Computed values

[transition-state theory on rev-vdW-DF2//r²SCAN+rVV10 (no better than guessing on published processes)] Ta(110) (clean) vs. a-HfO2 (6.7 OH nm⁻²), initial uptake of tetrakis(dimethylamido)hafnium with no inhibitor, precursor at 10 Pa (remark: this method missed its lab check on sticking probabilities; first steps on ideal surfaces, not a film's selectivity; one patch of a glass that a learned potential made; this approach missed its lab check on selectivity; uptake on Ta(110) may be too high): decadic logarithm of the uptake rate ratio r(Ta(110))/r(HfO2) at 150 °C = 0.0, decadic logarithm of the uptake rate ratio r(Ta(110))/r(HfO2) at 250 °C = 0.0, decadic logarithm of the uptake rate ratio r(Ta(110))/r(HfO2) at 350 °C = 0.2